We ran PET-OMat-S (machine-learned potential) on BePbCd2S4 in I-42m (remark: doubtful: the cell is unstable against strain in DFT) and found that its c11 is 83.44 GPa, its c12 is 50.16 GPa, its c13 is 46.66 GPa, its c33 is 46.86 GPa and its c44 is 21.41 GPa.
When CaZr2TeO8 in Cmmm is calculated with AM05, the hole effective mass (harmonic mean over directions) is 2.325 m0.
We ran PBEsol on Ge2BiSbSe5 in Cm and found that its cell volume per atom is 25.8 Å3/atom.
When TaRu5 in Cmmm (on the lattice of TaNi5) is calculated with PET-OMat-S (machine-learned potential) (remark: without LO-TO splitting), the highest phonon wavenumber at q = 0 (without LO–TO splitting) is 331 cm⁻¹.
We ran PBEsol on Au3SbSeTe3 in R3m and found that its c33 is 80.88 GPa, its c44 is 23.26 GPa, its Poisson's ratio (Voigt–Reuss–Hill average) is 0.314, its longitudinal wave speed cL in a polycrystal is 3.077 km s⁻¹, its shear sound speed (polycrystalline) is 1.603 km s⁻¹ and its elastic Debye temperature θD is 182.0 K.
We ran r2SCAN on Sc2GaAlN4 in P2/m (+2% uniaxial strain along [100]) and found that its first-shell Sc bond distance (max.) is 2.271 Å and its average lateral strain is -0.445 %.
When CuHg2AlS4 in I-4 is calculated with rev-vdW-DF2 (remark: without LO-TO splitting), the highest phonon wavenumber at q = 0 (without LO–TO splitting) is 420 cm⁻¹.
We ran HSE12s on ordered Sn0.75Si0.25O2 in P-4m2 (at 2.5 GPa) (remark: without LO-TO splitting) and found that its highest phonon wavenumber at q = 0 (without LO–TO splitting) is 898 cm⁻¹.
When Zr2TaMo3 in P2/m is calculated with SevenNet-0 (machine-learned potential), the cell volume per atom is 18.3 Å3/atom.
We ran DD-r2SCANH on manganese gallium sulfide in I-4 (+3% biaxial strain in the (001) plane, other dimensions held) and found that its magnetic moment is 0.71 μ_B/atom.
We ran PBEsol on RbBrCl2 in R-3m and found that its formation energy per atom is -1.16 eV atom⁻¹. As measured, RbBrCl2 (phase not stated) has a formation enthalpy of -116.2 kcal/mol (298 K).
We ran LDA on Au4ZrS4 in I-42m (remark: without LO-TO splitting) and found that its highest phonon wavenumber at q = 0 (without LO–TO splitting) is 379 cm⁻¹.
When MoPt in Amm2 is calculated with r2SCAN+rVV10 (remark: doubtful: it includes the strain energy of another functional's geometry), the formation energy per atom is -0.28 eV atom⁻¹.
When LiScPtSi in F-43m (+1% biaxial strain in the (001) plane) is calculated with PBEsol, the strain energy is 1.454 meV per atom and the half-trace of the in-plane stress tensor (compression negative) is 1.760 GPa.
We ran PBEsol on ordered AlAs0.75Sb0.25 in Pmm2 (+1% biaxial strain in the (001) plane) and found that its strain energy is 1.433 meV per atom and its half-trace of the in-plane stress tensor (compression negative) is 0.956 GPa.
When RbLiZrF6 in P312 is calculated with PET-MAD-S 1.6 (machine-learned potential), the GH is 13.04 GPa, the VRH-averaged elastic modulus E is 33.90 GPa, the c11 is 50.66 GPa, the c12 is 22.66 GPa, the c13 is 17.18 GPa and the c33 is 41.67 GPa.
When ScMgAl in Imma is calculated with SevenNet-0 (machine-learned potential), the K0 is 77 GPa.
When MgCdPtO4 in Imma is calculated with SevenNet-l3i5 (machine-learned potential), the formation energy per atom is -1.33 eV atom⁻¹.
We ran r2SCAN+SOC on InGaTe in P3m1 (+1% uniaxial strain along [0001]) and found that its N(E) within ~0.2 eV of EF is 0.310 states/eV per atom, its mean carrier speed at the Fermi energy is 8.354 10⁵ m/s, its strain energy is 0.316 meV per atom and its σ_uniaxial (tensile > 0) is 0.304 GPa.
When ordered Mg0.875Hg0.125O in Cmmm is calculated with r2SCAN (remark: without LO-TO splitting), the highest phonon wavenumber at q = 0 (without LO–TO splitting) is 651 cm⁻¹.
When C2BiO3 in C2/m is calculated with HSE06+D3, the lattice parameter along the a axis is 10.13 Å, the b lattice parameter is 7.908 Å, the lattice constant c is 4.312 Å, the theoretical density is 5.441 g/cc, the mean NN distance is 1.533 Å and the lattice angle β of the conventional cell is 97.00 deg.
We ran PBEsol on Cs3At2IBr3Cl3 in Cm (remark: without LO-TO splitting) and found that its highest phonon wavenumber at q = 0 (without LO–TO splitting) is 238 cm⁻¹.
When InSnF5 in Immm (+0.75% biaxial strain in the (001) plane) is calculated with HSE06, the calculated minimum direct band gap is 3.979 eV.
We ran PBEsol on ZrAl2Ge in I4/mmm and found that its formation energy per atom is -0.51 eV atom⁻¹.